{"formula": "trigonal Na2AgF3", "sg": "P-3m1", "xc": "rSCAN", "electron effective mass m* [m_0]": 0.74}
{"formula": "triclinic C18H18Cl2N2O2", "sg": "P-1", "case": "(010)-plane biaxial strain: -3%", "xc": "HSE06+D3(BJ)", "electron effective mass m* [m_0]": 3.30}
{"formula": "C5Cl3MnO5Sn", "sg": "P21/c", "case": "+2% biaxial strain in the (001) plane, other dimensions held", "xc": "r2SCAN+rVV10", "electron effective mass m* [m_0]": 1.95}
{"formula": "tetragonal Ag3CuS2", "sg": "I4_1/a", "xc": "AM05", "remark": "doubtful: the result may have an error that comes from the set-up or the analysis", "electron effective mass m* [m_0]": 0.81}
{"formula": "cubic barium monosulfide", "sg": "Pm-3m", "case": "P = 3 GPa", "xc": "HLE17", "electron effective mass m* [m_0]": 0.45}
{"formula": "tetragonal Na2SrSiSe4", "sg": "I-42m", "xc": "DFT-r2SCAN", "electron effective mass m* [m_0]": 0.46}
{"formula": "Cs2AgBiBr6", "sg": "Fm-3m", "xc": "SCAN", "electron effective mass m* [m_0]": 0.29}
{"formula": "tetragonal HgCoC4N4Se4", "sg": "I-4", "case": "(001)-plane biaxial strain: -0.8%", "xc": "DFT-PBEsol", "remark": "doubtful: it relaxed to a cell whose proportions differ from the given one's by over 8%", "electron effective mass m* [m_0]": 2.34}
{"formula": "MgCd2Te3", "sg": "Cc", "case": "-0.5% uniaxial strain along [010]", "xc": "DFT (LDA)", "electron effective mass m* [m_0]": 0.09}
{"formula": "Na3Ba3Sb2Bi", "sg": "P-62m", "case": "+1.2% shear strain between [11-20] and [0001]", "xc": "MVS", "electron effective mass m* [m_0]": 0.35}
{"formula": "tetragonal Cu2BiAlSe4", "sg": "I-42m", "case": "constrained to the Cu2TlAlSe4 lattice", "xc": "N12", "electron effective mass m* [m_0]": 0.68}
{"formula": "orthorhombic PbGaBO4", "sg": "Pnma", "xc": "DFT-r2SCAN", "electron effective mass m* [m_0]": 0.75}